First-principles data

At the Boltzmann equation in r2SCAN level, Ca3MoO6 [R-3] shows a coherence fraction κ$_C$/(κ$_P$ + κ$_C$) at 300 K from r2SCAN BTE calculations of 7.53 %, a r2SCAN Boltzmann-transport lattice thermal conductivity anisotropy (highest/lowest direction) at 300 K of 1.13, a κ$_{lat}$ along the lowest-conductivity axis (T = 300 K, BTE, r²SCAN) of 6.00 W/m·K, a mean phonon Γ/ω (r2SCAN, 300 K) of 2.0 % and an average lattice thermal conductivity at 300 K (r2SCAN) of 6.5 W/m·K.
At the Boltzmann equation in r2SCAN level, SrAl$_4$O$_7$ (strontium dialuminate) [C2/c] shows a coherence fraction κ$_C$/(κ$_P$ + κ$_C$) at 300 K from r2SCAN BTE calculations of 6.67 %, a r2SCAN Boltzmann-transport lattice thermal conductivity anisotropy (highest/lowest direction) at 300 K of 1.56, a κ$_{lat}$ along the lowest-conductivity axis (T = 300 K, BTE, r²SCAN) of 7.04 W/m·K, a mean relative spectral width of the phonon modes at 300 K from Boltzmann transport theory at the r²SCAN level of 1.14 % and an average lattice thermal conductivity at 300 K (r2SCAN) of 8.37 W/m·K.
According to Boltzmann equation in r2SCAN+rVV10, InBi$_3$S$_6$ [R3m] has a coherence fraction κ$_C$/(κ$_P$ + κ$_C$) at 300 K from r2SCAN BTE calculations of 17.59 %, a mean relative spectral width of the phonon modes at 300 K from Boltzmann transport theory at the r²SCAN level of 5.86 % and a Tr(κ$_L$)/3 at 300 K from DFT (r2SCAN) and the Boltzmann transport equation of 1.46 W/m·K.
According to Boltzmann equation in r2SCAN, InMgAgSe$_3$ [Cm] has a coherence fraction κ$_C$/(κ$_P$ + κ$_C$) at 300 K from r2SCAN BTE calculations of 5.25 %, a r2SCAN Boltzmann-transport lattice thermal conductivity anisotropy (highest/lowest direction) at 300 K of 1.44, a κ$_{lat}$ along the lowest-conductivity axis (T = 300 K, BTE, r²SCAN) of 1.25 W/m·K, a mean relative spectral width of the phonon modes at 300 K from Boltzmann transport theory at the r²SCAN level of 4.01 % and an average lattice thermal conductivity at 300 K (r2SCAN) of 1.5 W/m·K.